## CH3OH* → CH2OH* + H* on the Si-terminated tetragonal WSi2(112) surface
harmonic transition-state theory on rev-vdW-DF2 results
remark: this method missed its lab check on barriers
base-10 logarithm of the forward reaction rate constant in s⁻¹ at 200 °C: -2.2
base-10 logarithm of the forward reaction rate constant in s⁻¹ at 300 °C: 0.5
base-10 logarithm of the forward reaction rate constant in s⁻¹ at 400 °C: 2.3
300 °C reverse rate constant per site at unit coverages, log10(k/s⁻¹): -4.0
log10 of the reactive uptake coefficient per gas-surface collision at T = 300 °C: -9.9

## gas-phase proton-transfer reaction TaCl5 + H2O2 → Ta(OOH)Cl4 + HCl
r2SCAN-D4//ωB97X-D3(BJ) results
remark: the same calculation in ωB97M-V missed its lab check on transition metals' reaction enthalpies
ΔH_r(T = 298 K): -25.6 kJ mol⁻¹

## amorphous TiO2 with one added Ru atom, charge +2, Fermi level at mid-gap, mean over cells' lowest sites
PBEsol on r2SCAN geometries results
remark: not checked against measurements; a learned potential made the glass
solution energy with bulk ruthenium as the reference state: 0.24 eV
solution energy (atomic Ru reference): -7.53 eV

## Ga-As hydrolysis step in acidic wet etching of GaAs (modeled by the Ga(OH)2(H2O)-AsH2 cluster) with aqueous H3O⁺, no further explicit waters, etchant at 1 mol/L, hydrolysis
ωB97M-V/SMD//B3LYP-D4 results
remark: this method missed its lab check; includes the metal's uptake of water; the metal may hold too few waters; with so few waters the separated reactants lie too high, so the etchant seems too reactive
ΔE_elec of the reactant complex vs. separated reactants: -107.4 kJ mol⁻¹
electronic energy of the first transition state relative to the separated reactants (H transfer): -11.4 kJ/mol
electronic energy of the intermediate relative to the separated reactants (with the bond whole and no new group other than water on the metal): -77.2 kJ/mol
electronic energy change from the isolated reactants to transition state 2 (Ga-As bond dissociation): -62.4 kJ mol⁻¹
product complex (PC) electronic energy relative to infinitely separated reactants: -65.0 kJ mol⁻¹

## (10-14) surface of CoCl2, reaction Co(py)* + 2 Cl* → Co vacancy + CoCl2(py)(g) (py = pyridine) at a top Co atom (originally bonded to 5 Cl), 1.49 nm² cell
RPBE//r2SCAN+rVV10 results
remark: not checked against measurements
energy change on desorption of the etch product: 0.41 eV

## SiMe3(NHSiMe3) adsorbed on bare RuAl(110), coverage 1.00 per nm², intact
r2SCAN+rVV10 results
remark: at best metastable, as a reacted form is lower in r2SCAN+rVV10
net Bader charge of the adsorbate: -0.01 e
work function shift upon adsorption: -0.92 eV

## amorphous In-Ga-Zn oxide (In:Ga:Zn = 1:3:2), Zn atom (neighbours O at 1.90, 1.91, 2.05 and 2.11 Å; nearest metal Ga at 2.69 Å; 1.44 Å from the defect) at an O vacancy (charge +1; the missing O was bonded to 2 Ga and 2 Zn; nearest metals Zn at 1.4 Å, Ga at 1.8 Å, Zn at 2.3 Å, Ga at 2.3 Å and Ga at 3.4 Å)
r²SCAN results
remark: a learned potential made the glass; this form is never the stable one in HSE06
s-orbital spin population in the atom's PAW sphere: 0.012 electrons
n_p↑ − n_p↓ within the atomic PAW sphere: 0.023 electrons
d-orbital spin population in the atom's PAW sphere: 0.031 electrons

## SiO2/Si0.5Ge0.5(001) strained to Si, Si dangling bond (backed by one Ge, one O and one Si) (charge +1; 1.0 Å into the Si0.5Ge0.5 from the interface; nearest its centre are Si at 0.0 Å, O at 1.6 Å and Si at 2.3 Å) in a stack
PBEsol on HSE06 geometries results
remark: atoms' shifts narrowly missed their lab check; one small model of the interface; the alloy is an ordered stand-in
change in initial-state Si 2p binding energy caused by the defect at one atom 0.0 Å from its centre: 1.64 eV
change in initial-state O 1s binding energy caused by the defect at one atom 1.6 Å from its centre: 1.13 eV
change in initial-state Si 2p binding energy caused by the defect at one atom 2.3 Å from its centre: 0.55 eV
change in initial-state Ge 2p binding energy caused by the defect at one atom 2.3 Å from its centre: 0.67 eV
change in initial-state Si 2p binding energy caused by the defect at one atom 3.2 Å from its centre: 0.56 eV
change in initial-state O 1s binding energy caused by the defect at one atom 3.2 Å from its centre: 0.50 eV

## N on Si's site in free-standing monolayer MoSi2N4
r2SCAN+rVV10 results
remark: not checked against measurements
formation energy when neutral (from N2 gas and diamond-structure Si): 9.46 eV

## InGaZnO4:Zr (R3m, 11.1% substitution on the In site, [Zr] = 1.4×10²¹ cm⁻³), crystal with Ga and Zn in separate layers, periodic array of neutral dopants, at the undoped r2SCAN lattice, no spin-orbit coupling
LAK on r2SCAN geometries results
remark: not checked against measurements
Fermi energy referenced to the CBM (RBA, dopant-free host, same electron density): 1.309 eV
g(E_F) of the undoped host in the rigid-band model at equal electron concentration: 2.1e+21 per eV per cm³

## substitutional P at the Si site 1.4 Å below the Si-terminated (011) surface of MnP-type RhSi, axes b < a < c
RPBE on rescaled rev-vdW-DF2 geometries results
remark: the same calculation in rev-vdW-DF2 missed its lab check on pure metals
E_subst for P replacing Si, with μ(P) = E(PH3, gas) − (3/2)E(H2, gas) and μ(Si) = E(solid Si) per atom: 0.17 eV
energy of the impurity at this site relative to the same kind of site 4.2 Å deep (negative means more stable here): -0.16 eV

## F_O defect in amorphous InGaZnO4, mean over sites
HISS results
remark: a learned potential made the glass; not checked against measurements; some sites trap no further electrons; some of its traps are shallow in r2SCAN, and may ionise in a larger cell
E_CBM - E(+/−): -0.54 eV